Calculated properties

reaction Mo((CH3)3CN)2Cl2* → Mo((CH3)3CN)Cl2* + (CH3)3CN* on Mo(110) precovered with 9.1 CO per nm², 1.75 nm² cell by r2SCAN+rVV10//rev-vdW-DF2 (remark: the same calculation in rev-vdW-DF2 missed its lab check on clean surfaces' barriers; the barrier may be far too high, as the path may not begin at the reactant's lowest pose; the surface itself rearranges; the layer rearranges into a higher form than its reference, and a lower one may exist; any barrier to entering the layer is left out; only an estimate, as no saddle converged) → energy of the transition state relative to the gas-phase reactant -1.22 eV
N₂O* dissociation to NO* and N* on the Ir(111) surface with 1.9 preadsorbed EtCp ligands per nm², 1.61 nm² cell by harmonic transition-state theory on RPBE//rev-vdW-DF2 (remark: the layer rearranges into a lower form than its reference) → log10 of the backward rate constant in s⁻¹ (300 °C, per site at unit coverages) 0.2
hydroxylated (0001) surface of α-Al₂O₃ at a bridging OH coverage of 15.3 nm⁻², band of the C-C stretch of CH2 bonded to C and Ru (mixed with the C-C stretch of CH3 bonded to C; the lower in wavenumber of 2 such; one mode per cell) at the reacting site after the step Ru(dmbd)(CO)3 → Ru(dmbd)(CO)2* + CO (dmbd = 2,3-dimethylbutadiene), 1.4 nm² cell by rev-vdW-DF2 (remark: the product may have lower forms) → mean length of the stretching bonds 1.441 Å
sphalerite-type ZnS(110) with one H₂S for each top-layer Zn, one third of them dissociated into SH and H, surface S atom (bonded to H and Zn, and to O of the adsorbate; donating an H bond to S; 0.2 Å below the adsorbate-free surface's top heavy atom) beside reacted atomic O (turned into OH (with H from the slab, on S)), coverage 0.82 per nm² by r2SCAN ΔSCF on r2SCAN+rVV10 geometries (remark: its lab check passed, but had no case like this; the surface is metastable, as it has a lower form; other products may be lower) → initial-state part of the S 2p3/2 shift (relative to the substrate's own line) 2.43 eV
amorphous CaMgSi2O6, reaction Mg-O + HF → Mg-F + H-O of one molecule with one Mg-O bond, at one 1.9 Å bond picked for a low transition state, with the attacked Mg bonded to 4 O, and the leaving O to 1 Si and 1 Mg at an angle of 141° to the bond, in the product by r2SCAN+rVV10 (remark: a learned potential made the glass; other bonds change too; the molecule falls apart with no barrier; the attacked bond doesn't fully break) → Bader charge of the attacked Mg 1.70 e, Bader charge of the leaving O -1.51 e, Bader charge of the molecule's F -0.85 e, Bader charge of the transferred H 0.66 e
rutile TiO₂, Os on the Ti site (OsTi), charge 0, spin 1, about D2h symmetry, nucleus: Ti with 6 O at 1.91 to 2.00 Å, 3.59 Å from the atom with the most spin, mean of 4 alike by PBEsol on HSE06 geometries (remark: not checked against measurements) → quadrupole coupling eQVzz/h of ⁴⁷Ti -16.4 MHz
a-InGaZnO (In:Ga:Zn = 1:1:2), O atom (bonded to 3 In and 1 Zn; 3.26 Å from the defect) at interstitial H (charge +1; as a hydroxyl; nearest metals In at 2.7 Å, In at 2.8 Å, Zn at 2.9 Å, Zn at 2.9 Å and Ga at 3.1 Å) by r2SCAN (remark: such values missed their lab check; a learned potential made the glass) → quadrupole coupling C_Q of ¹⁷O 2.74 MHz, field-gradient asymmetry η 0.44
amorphous Hf2Si2O5N2, reaction Si-O + HBr → Si-Br + H-O of one molecule with one Si-O bond, lowest found in a search over such bonds by rev-vdW-DF2 on r2SCAN+rVV10 geometries (remark: the same calculation in r2SCAN+rVV10 missed its lab check on reaction energies; a learned potential made the glass; the search is unsure in glasses with a metal; the attacked bond doesn't fully break) → reaction energy (from the free gas and the empty glass, negative if favourable) 0.10 eV
wurtzite AlN, Pt at an interstitial site (Ptᵢ), neutral by HSE06 → on-site force constant of Pt (softest direction) 4.5 eV/Å², on-site force constant of Pt (intermediate direction) 17.7 eV/Å², on-site force constant of Pt (stiffest direction) 46.3 eV/Å²
β-Si₃N₄(0001) with 6.0 F and 6.0 NH per nm², Hf atom (bonded to 4 O, and to F of the surface) of intact adsorbed Hf(OMe)4, coverage 0.67 per nm² by r2SCAN ΔSCF on r2SCAN+rVV10 geometries (remark: not checked against measurements; at best metastable, as a reacted form is lower; less sure for a transition metal in a compound) → core-level Hf 4f7/2 binding-energy shift (relative to Hf bonded to 4 O in gaseous Hf(OMe)4) -0.14 eV, initial-state part of the Hf 4f7/2 shift (relative to Hf bonded to 4 O in gaseous Hf(OMe)4) 0.64 eV, final-state (screening) part of the Hf 4f7/2 shift (relative to Hf bonded to 4 O in gaseous Hf(OMe)4) -0.78 eV
gaseous Mo(PF3), name: (trifluorophosphine)molybdenum by binary-encounter-Bethe (BEB) theory on G0W0 levels//ωB97X-D3(BJ) (remark: not checked against measurements; a ground state's spin is unsure) → total electron-impact ionization cross section at 50 eV 13.0 Å², total electron-impact ionization cross section at 70 eV 13.8 Å², total electron-impact ionization cross section at 100 eV 13.7 Å², total electron-impact ionization cross section at 200 eV 11.3 Å², total electron-impact ionization cross section at 500 eV 6.95 Å², total electron-impact ionization cross section at 1000 eV 4.30 Å²
pristine Cu(110), ordered monolayer of the amine C4H11N (R-NH2 → RNH2*, R = butyl), 4.46 molecules per nm², 2 per cell by rev-vdW-DF2 (remark: not checked against measurements; a thicker slab binds a little more weakly) → reaction energy per molecule (from the uncoated surface and the gas, negative if favourable) -1.04 eV, reaction energy per area (from the uncoated surface and the gas, negative if favourable) -4.6 eV/nm²
indium zinc oxide (amorphous, 1 In per 2 Zn), In atom (bonded to 4 O; to 5 O without the defect; 3.50 Å from the defect) at interstitial H (charge +1; as a hydroxyl; nearest metals In at 2.5 Å, In at 2.5 Å, In at 2.6 Å, In at 2.7 Å and In at 3.5 Å) by LAK on r2SCAN geometries (remark: such values missed their lab check, which had only other elements; a learned potential made the glass; includes a lasting rearrangement of the glass) → quadrupole coupling C_Q of ¹¹⁵In -306 MHz
a single C adatom on Hf(0001) by PBEsol (remark: not checked against measurements; the adatom is metastable, as it's lower once it enters or rearranges the surface) → adsorption energy from the free atom (negative if bound) -8.744 eV
interstitial H near the interface of Al2O3 on Ge(001), 0.9 Å into the amorphous Al2O3 from interface 1, the upper (001) face of Ge against Al2O3, bonded to 1 O at charge +1, bonded to 1 O at charge -1, Fermi level at the VBM of Ge, against H2 molecules by HISS (remark: one site in one model; not checked against measurements) → formation energy (charge +1) -0.91 eV
MoP (P6̄m2), V_P–O complex, O next to 3 Mo, including the vacancy's formation, O taken from H2O with release of H2, removed P referred to the pure element by r2SCAN+rVV10 on rescaled r2SCAN geometries (remark: not checked against measurements) → solution energy (without zero-point energy) 3.17 eV, solution energy (with zero-point energy from r2SCAN) 2.94 eV